compound, space group, system, lab value, functional, remark, result
HfWN2, P-6, -, -, rSCAN, doubtful: it includes the strain energy of another functional's geometry, E_form -1.2 eV per atom
La2ScS3, Immm, -, -, DFT (PBE), -, E_form -2.0 eV per atom
Tl3AsSe3, R3m, -, "a = 9.8, c = 7.08 Å, density 7.83 g/cm³", DFT (r2SCAN), -, length of lattice vector a 10.06 Å; lattice constant c 7.214 Å; volumetric mass density 7.290 g/cm³; mean NN distance 2.732 Å; mean Se NN distance 2.403 Å
WCrSi4, Cmmm, "(100) surface, 6.6 Å film", -, DFT-LDA, doubtful, mean NN distance 2.455 Å; vertical distance between the film's topmost and bottommost nuclei 4.592 Å; smallest interatomic separation 2.391 Å
RuIr, R-3m, -, -, DFT (PBEsol), -, mean density of states in a window of roughly ±0.4 eV centred on E_F 0.903 states/eV per atom
K5Sr2Sb3, I4/mmm, -, -, DFT (PBEsol), -, mean atomic volume 41 A^3/atom
MgZn2Te3, Imm2, -, -, hybrid DFT (HSE06), -, theoretical max. energy gap near E_F 2.550 eV; theoretical highest occupied to lowest unoccupied eigenvalue gap 2.550 eV
BaPbHf2O6, Pmm2, "neutral point defect V_Hf, 30-atom cell, from the pure elements", -, DFT (PBEsol), doubtful: it includes the strain energy of another functional's geometry, defect formation energy 15.6 eV
ordered Ge0.5Si0.5O2, C222_1, "point defect N_O (site 1 of 2), 1 in 16", -, HSE06@PBE, -, theoretical highest occupied to lowest unoccupied eigenvalue gap 3.047 eV; total magnetic moment per cell 1 Bohr magnetons; largest atomic spin magnetic moment 0.297 Bohr magnetons
ordered NbS1.5Te0.5, Pmn2_1, -, -, PET-OMat-S (machine-learned potential), doubtful: it includes the strain energy of another functional's geometry, E_form -0.9 eV per atom
FeCu4Al5, P4/mmm, -, -, DFT-LDA, doubtful: it includes the strain energy of another functional's geometry, E_form -0.3 eV per atom
Fe3Ag, Pm-3m, -, -, DFT-LDA, doubtful: it includes the strain energy of another functional's geometry, ΔH_mix from the Fm-3m end members Ag and Fe 426.6 meV/atom
lonsdaleite (C), -, "(0001) facet, 12.5 Å film, hydrogen-capped", -, DFT (r2SCAN), -, electron affinity 0.4 eV
KInP2S7, C2, "neutral point defect V_S (site 2 of 4), 33-atom cell, from the pure elements", -, DFT (PBE), -, defect formation energy 0.9 eV
TiVGeSi3, C2, "(100) surface, 4.2 Å film", -, MACE-MPA-0 (machine-learned potential), -, E_surf 1.4 J m-2
ordered SnS0.75Se1.25, Cm, "point defect Bi_Sn (site 3 of 4), 12.5% Bi", -, PBE+D3(BJ), -, "length of lattice vector a 24.54 Å; lattice parameter b 3.802 Å; lattice constant c 6.581 Å; ⟨d_NN⟩ (dopant site, 6-fold coordination) 2.827 Å; change in average atomic volume 1.002 %"